First-principles data

Crystal; Space group; Case; Theory; Result
ZrBeB; -; (11-20) slab, ca. 8 Å thick, in the ordered crystal's own setting; LDA; calculated band-gap energy 0.00 eV
trigonal CdGe2I6; P-3m1; Sb substitutional on Ge, substituted fraction x = 1/8; rev-vdW-DF2; "unit-cell parameter a 4.278 Å; length of lattice vector c 20.64 Å; average distance from the dopant site to its 6 nearest neighbors 3.129 Å; change in average atomic volume 1.212 %"
Ag; -; (0001) slab, slab thickness of about 7 Å; WC; vacuum work function 4.75 eV
tetragonal Ru2LaP2; I4/mmm; (101)-oriented surface, slab thickness = 11.3 Å; PBEsol; E_surf 1.74 J/m^2